Simulation summary

RbNp(SO4)2 (P21/c) was studied in DFT (r2SCAN), where its net magnetic moment equals 0.3 μB per atom. Within DFT (r2SCAN), the gallium chromium sulfide GaCrS3 (Pnma, no. 62) is found to have a mean electron effective mass of 3.80 electron masses. PaOSeCl (R3m, no. 160) was studied in r²SCAN+rVV10, where its hole mass (in the ab plane) equals 1.6 m_e and its hole mass (along c) equals 4.7 m_e. Within DFT (r2SCAN), palladinite (PdO) is found to have a plasma frequency of 1.40 eV, a rms Fermi velocity of 2.37 ×10⁵ m/s, a resistivity times mean free path of 65.7 ×10⁻¹⁶ Ω m², a lowest plasma frequency of 1.11 eV, a highest plasma frequency of 1.52 eV and a resistivity times mean free path along best axis of 58.2 ×10⁻¹⁶ Ω m². Within r²SCAN+rVV10, TiP2S6 (R3, no. 146) is found to have a bulk modulus of 23 GPa. Na2Pt(OH)6 (P-3, no. 147) was studied in r²SCAN + SOC, where its r2SCAN gap with the coupling equals 3.03 eV. Within DFT (r2SCAN), intermetallic Ba3Zn4Al4 (I-43m, no. 217) is found to have a states at the Fermi level of 0.52 per eV per atom. Within DFT (r2SCAN), ZnC4O4·2H2O (C2/c) is found to have a bulk over shear modulus of 2.74, a longitudinal sound speed of 4.86 km/s, a transverse sound speed of 2.41 km/s, a mean sound speed of 2.70 km/s, a Debye temperature of 372 K and a minimum lattice thermal conductivity of 1.1 W/(m K). Within r²SCAN+rVV10, Cs2YbIBrCl2 (I4mm) is found to have a mean Bader basin volume (Cs) of 39.1 Å³, a mean Bader basin volume (Yb) of 16.3 Å³, a mean Bader basin volume (I) of 56.3 Å³, a mean Bader basin volume (Br) of 46.7 Å³ and a mean Bader basin volume (Cl) of 31.6 Å³. Li3Tl3MgBr8 (R-3m) was studied in r²SCAN+rVV10, where its volume equals 28 Å³ per atom. Within DFT (r2SCAN), intermetallic Sc3Pt4Ga4 (Immm, no. 71) is found to have a states at Fermi level with spin-orbit coupling of 0.53 per eV per atom. Within DFT (r2SCAN), Zr2IrSi2 (Immm) is found to have a resistivity times mean free path along worst axis of 24.5 ×10⁻¹⁶ Ω m². C11H11N3O3 (P2_1, no. 4) was studied in r²SCAN+rVV10, where its mean Bader charge (C) equals 0.23 e, its mean Bader charge (H) equals 0.20 e, its mean Bader charge (O) equals -0.77 e and its mean Bader charge (N) equals -0.79 e. Sc3Mn2Co7 (R-3m) was studied in r²SCAN + SOC, where its spin magnetisation equals 1.09 T. K3Am(PO4)2 (P21/m) was studied in DFT (r2SCAN), where its energy above hull equals 0.0 meV/atom, its cohesive energy equals 5.15 eV/atom, its density equals 4.57 g/cm³ and its formation energy with spin-orbit coupling equals -2.711 eV/atom. β-KSiH3 (Pnma) was studied in DFT (r2SCAN), where its electron mass (along b) equals 0.56 m_e, its electron mass (along c) equals 0.74 m_e and its electron mass (along a) equals 1.2 m_e.